- Y2Se3 (diyttrium triselenide) (space group P2_1/m): DFT (PBEsol) ΔEf -1.87 eV per atom
- RbY2TlTe4 (space group P-6m2): HSE06 hybrid DFT (remark: doubtful: it includes the strain energy of another functional's geometry) ΔEf -1.44 eV per atom